Computed values

Formula, System, Theory, Remark, Result
the reaction Ru(PhEt)(chd)* → Ru(cyclo[CH2CHCHCHCHCH])(PhEt)* + H* on Ru(10-15), "PhEt: ethylbenzene, chd: 1,3-cyclohexadiene", harmonic transition-state theory on optB88-vdW//rev-vdW-DF2, the same calculation in rev-vdW-DF2 missed its lab check on barriers; a bond is so stretched that an adsorbate may be little more than its pieces, decadic logarithm of the forward rate coefficient in s⁻¹ at 200 °C 10.8; decadic logarithm of the forward rate coefficient in s⁻¹ at 300 °C 11.2; decadic logarithm of the forward rate coefficient in s⁻¹ at 400 °C 11.5
*MoOBr2 → *MoOBr + *Br over Mo(111), -, harmonic transition-state theory on RPBE//rev-vdW-DF2, the saddle has no imaginary mode on a rigid slab, "decadic logarithm of the forward rate coefficient in s⁻¹ at 200 °C 11.4; decadic logarithm of the forward rate coefficient in s⁻¹ at 300 °C 11.7; decadic logarithm of the forward rate coefficient in s⁻¹ at 400 °C 11.8; log10 of the reverse rate constant in s⁻¹ at 300 °C, per site at unit coverages 8.9"
*SiClF → *SiF + *Cl on C54-TiSi2(111) (Si-terminated), -, harmonic transition-state theory on RPBE//rev-vdW-DF2, the saddle has no imaginary mode on a rigid slab; the surface itself rearranges, "decadic logarithm of the forward rate coefficient in s⁻¹ at 200 °C 4.2; decadic logarithm of the forward rate coefficient in s⁻¹ at 300 °C 5.6; decadic logarithm of the forward rate coefficient in s⁻¹ at 400 °C 6.5; log10 of the reverse rate constant in s⁻¹ at 300 °C, per site at unit coverages 9.0"
dissociation of SiH3Cl* into SiH3* and Cl* on Si-terminated hexagonal MoSi2(10-11), -, harmonic transition-state theory on RPBE//rev-vdW-DF2, "the saddle is mainly another motion than the bond's breaking; further bonds break past the saddle; the reactant is unbound in this method, so this means little", decadic logarithm of the forward rate coefficient in s⁻¹ at 200 °C 8.2; decadic logarithm of the forward rate coefficient in s⁻¹ at 300 °C 8.8; decadic logarithm of the forward rate coefficient in s⁻¹ at 400 °C 9.3
*SiH3F → *SiH3 + *F over Ir(211), -, harmonic transition-state theory on rev-vdW-DF2, "this method missed its lab check on barriers; the path may rise further; it probably has a faster way to split; only an estimate, as no saddle converged; a reactant or product has no intact minimum; further bonds break past the saddle", decadic logarithm of the forward rate coefficient in s⁻¹ at 200 °C 9.7; decadic logarithm of the forward rate coefficient in s⁻¹ at 300 °C 10.0; decadic logarithm of the forward rate coefficient in s⁻¹ at 400 °C 10.2; log10 of the reactive sticking probability at 300 °C -2.2
the reaction Rh(acac)(CO)2* → Rh(CO)2* + acac* on Rh(111) precovered with 10.2 Si per nm², "1.57 nm² cell, acac: acetylacetonate", harmonic transition-state theory on optB88-vdW//rev-vdW-DF2, "the same calculation in rev-vdW-DF2 missed its lab check on clean surfaces' barriers; may be too fast, as any rise to the separated fragments isn't counted", decadic logarithm of the forward rate coefficient in s⁻¹ at 200 °C 10.9; decadic logarithm of the forward rate coefficient in s⁻¹ at 300 °C 11.3; decadic logarithm of the forward rate coefficient in s⁻¹ at 400 °C 11.7; log10 of the reactive sticking probability at 300 °C 0.0
*CHCHCH2O → *CCHCH2O + *H over Co(0001), -, harmonic transition-state theory on RPBE//rev-vdW-DF2, -, "decadic logarithm of the forward rate coefficient in s⁻¹ at 200 °C 10.4; decadic logarithm of the forward rate coefficient in s⁻¹ at 300 °C 11.0; decadic logarithm of the forward rate coefficient in s⁻¹ at 400 °C 11.3; log10 of the reverse rate constant in s⁻¹ at 300 °C, per site at unit coverages 8.4"
*CH3CO → *CH3C + *O over W(110), -, harmonic transition-state theory on optB88-vdW//rev-vdW-DF2, the same calculation in rev-vdW-DF2 missed its lab check on barriers, "decadic logarithm of the forward rate coefficient in s⁻¹ at 200 °C 12.1; decadic logarithm of the forward rate coefficient in s⁻¹ at 300 °C 12.3; decadic logarithm of the forward rate coefficient in s⁻¹ at 400 °C 12.4; log10 of the reverse rate constant in s⁻¹ at 300 °C, per site at unit coverages -4.5"
CH3CC* → CH3C* + C* on Al-terminated γ-TiAl(110), -, harmonic transition-state theory on r²SCAN+rVV10//rev-vdW-DF2, the same calculation in rev-vdW-DF2 missed its lab check on barriers; the slab's lower magnetic state isn't used, "decadic logarithm of the forward rate coefficient in s⁻¹ at 200 °C -0.1; decadic logarithm of the forward rate coefficient in s⁻¹ at 300 °C 2.2; decadic logarithm of the forward rate coefficient in s⁻¹ at 400 °C 3.8; log10 of the reverse rate constant in s⁻¹ at 300 °C, per site at unit coverages 1.2"
"H2O* -> OH* + H* on δ-Ni2Si(100) with Ni termination, in the b < a < c setting", -, harmonic transition-state theory on RPBE//rev-vdW-DF2, -, "decadic logarithm of the forward rate coefficient in s⁻¹ at 200 °C 1.5; decadic logarithm of the forward rate coefficient in s⁻¹ at 300 °C 3.3; decadic logarithm of the forward rate coefficient in s⁻¹ at 400 °C 4.6; log10 of the reverse rate constant in s⁻¹ at 300 °C, per site at unit coverages 2.7; log10 of the reactive sticking probability at 300 °C -9.1"
the reaction Al(N(CH3)2)F* → Al(N(CH3)2)* + F* on Al-terminated Al3Ti(110), -, harmonic transition-state theory on RPBE//rev-vdW-DF2, -, "decadic logarithm of the forward rate coefficient in s⁻¹ at 200 °C 1.7; decadic logarithm of the forward rate coefficient in s⁻¹ at 300 °C 3.7; decadic logarithm of the forward rate coefficient in s⁻¹ at 400 °C 5.0; log10 of the reverse rate constant in s⁻¹ at 300 °C, per site at unit coverages 12.3"
reaction Ni(cyclo[CCHCHCHCH])(Cp)* → Ni(Cp)* + cyclo[CCHCHCHCH]* on Ni(111), -, harmonic transition-state theory on optB88-vdW//rev-vdW-DF2, "the same calculation in rev-vdW-DF2 missed its lab check on barriers; no saddle, and the path may rise further", "decadic logarithm of the forward rate coefficient in s⁻¹ at 200 °C 4.1; decadic logarithm of the forward rate coefficient in s⁻¹ at 300 °C 5.6; decadic logarithm of the forward rate coefficient in s⁻¹ at 400 °C 6.6; log10 of the reverse rate constant in s⁻¹ at 300 °C, per site at unit coverages 10.9"
bond-breaking step that turns adsorbed CHNH into adsorbed HCN plus hydrogen adatom on Ni/Si-terminated NiSi(111), -, harmonic transition-state theory on rev-vdW-DF2, this method missed its lab check on barriers, "decadic logarithm of the forward rate coefficient in s⁻¹ at 200 °C 0.3; decadic logarithm of the forward rate coefficient in s⁻¹ at 300 °C 2.7; decadic logarithm of the forward rate coefficient in s⁻¹ at 400 °C 4.4; log10 of the reverse rate constant in s⁻¹ at 300 °C, per site at unit coverages -0.4"
reaction HiPr-amd* → iPr-amd* + H* on Si-terminated CoSi2(111), "HiPr-amd: N,N'-diisopropylacetamidine, iPr-amd: N,N'-diisopropylacetamidinate", harmonic transition-state theory on rev-vdW-DF2, "this method missed its lab check on barriers; the barrier may be too low, as DFT didn't follow the whole path", "decadic logarithm of the forward rate coefficient in s⁻¹ at 200 °C 5.6; decadic logarithm of the forward rate coefficient in s⁻¹ at 300 °C 6.9; decadic logarithm of the forward rate coefficient in s⁻¹ at 400 °C 7.8; log10 of the reverse rate constant in s⁻¹ at 300 °C, per site at unit coverages 5.1; log10 of the reactive sticking probability at 300 °C -0.1"
the reaction TaCp(CO)4* → TaCp(CO)3* + CO* on Al-terminated Al3Ta(110), -, harmonic transition-state theory on optB88-vdW//rev-vdW-DF2, the same calculation in rev-vdW-DF2 missed its lab check on barriers, "decadic logarithm of the forward rate coefficient in s⁻¹ at 200 °C 9.4; decadic logarithm of the forward rate coefficient in s⁻¹ at 300 °C 9.8; decadic logarithm of the forward rate coefficient in s⁻¹ at 400 °C 10.0; log10 of the reverse rate constant in s⁻¹ at 300 °C, per site at unit coverages 0.7; log10 of the reactive sticking probability at 300 °C -1.2"
Ti(CH3)Cl3(ads) → TiCl3(ads) + CH3(ads) on mixed-terminated (N/Ti) TiN(100), -, harmonic transition-state theory on optB88-vdW//rev-vdW-DF2, the same calculation in rev-vdW-DF2 missed its lab check on barriers, "decadic logarithm of the forward rate coefficient in s⁻¹ at 200 °C -2.2; decadic logarithm of the forward rate coefficient in s⁻¹ at 300 °C 0.6; decadic logarithm of the forward rate coefficient in s⁻¹ at 400 °C 2.5; log10 of the reverse rate constant in s⁻¹ at 300 °C, per site at unit coverages 7.2; log10 of the reactive sticking probability at 300 °C 0.0"
"surface reaction CCCCC_ads → CCC_ads + C2_ads on Mo3Si(110), Si termination", -, harmonic transition-state theory on optB88-vdW//rev-vdW-DF2, "the same calculation in rev-vdW-DF2 missed its lab check on barriers; the barrier may be far too high, as the path may not begin at the reactant's lowest pose", "decadic logarithm of the forward rate coefficient in s⁻¹ at 200 °C -1.5; decadic logarithm of the forward rate coefficient in s⁻¹ at 300 °C 1.1; decadic logarithm of the forward rate coefficient in s⁻¹ at 400 °C 3.0; log10 of the reverse rate constant in s⁻¹ at 300 °C, per site at unit coverages 4.6"